First-principles data

When trigonal Li2 N2 Th1 in P3̄m1 is calculated with PET-OMat-S (machine-learned potential), the formation energy per atom is -1.12 eV per atom.

We ran SevenNet-l3i5 (machine-learned potential) on tetragonal O3 Sr1 Ta1 in I4/mcm (+1.5% uniaxial strain along [110], other dimensions held) and found that its E_strain is 2.802 meV atom⁻¹ and its uniaxial tensile stress (negative in compression) is 4.400 GPa.

We ran TPSS on 15R-ZnS in R3m (+3% biaxial strain in the (0001) plane) and found that its effective mass of electrons is 0.17 m0. Measurements on unstrained ZnS (phase not stated) find an electron mass of 0.28 m_e (at Γ).

When monoclinic O7 Pb1 Si2 Zr1 in C2 (on the lattice of CaZrSi2O7) is calculated with MS2 (remark: doubtful), the hole effective mass mh* harmonically averaged over directions is 1.875 m0.

We ran PET-OMat-S (machine-learned potential) on Pt2Al3 in P63/mmc (at 6 GPa) and found that its mean atomic volume is 16.7 Å3/atom.

We ran HSE06 hybrid DFT on monoclinic Al1 Cu11 in C2/m and found that its N(E) within ~0.4 eV of EF is 0.228 states/eV per atom.

We ran AM05 on cubic Ni1 Se1 Te1 in P2₁3 (at 7.5 GPa) and found that its calculated energy band gap is 0.00 eV.

When γ-GaSe in R3m (+0.5% uniaxial strain along [11-20]) is calculated with HLE17, the hole effective mass mh* harmonically averaged over directions is 0.465 m0. Experimentally, GaSe (phase not stated) has a hole mass of 0.5 m_e (density-of-states, approximate value, p-type, Hall constant).